Simulation summary

Al0.25Ga0.75As/Al0.5Ga0.5As0.6875P0.3125 on GaAs(110) by HSE06+SOC => conduction band offset (second layer relative to the first layer) 0.092 eV, valence band offset (first layer relative to the second layer) 0.249 eV, calculated Eg(first layer) 1.624 eV, calculated Eg(second layer) 1.965 eV